Calculated properties

r²SCAN predicts that La2ScAg3 (space group P4/mmm) has a density of states within about 0.2 eV of the Fermi level of 0.916 states/eV per atom, a Drude plasma energy (mean over directions) of 4.512 eV, a Drude plasma energy (in the basal plane) of 4.896 eV, a Drude plasma energy (along c) of 3.623 eV, a resistivity times mean free path, ρλ (mean over directions) of 11.81 10⁻¹⁶ Ω m² and a resistivity times mean free path, ρλ (in the basal plane) of 10.31 10⁻¹⁶ Ω m².

DFT-LDA gives Sn6SiO8 (space group F-43m) a shear modulus (Hill average) of 20.88 GPa, a Young's modulus (Hill average) of 54.98 GPa, an elastic constant C11 of 66.54 GPa, an elastic constant C12 of 41.54 GPa and an elastic constant C44 of 29.46 GPa.